According to DFT-r2SCAN, Ni₅AgIn₉ in P31m, trigonal ((0001) biaxial strain, ε = +2%) has a volume of 19 Å³ per atom.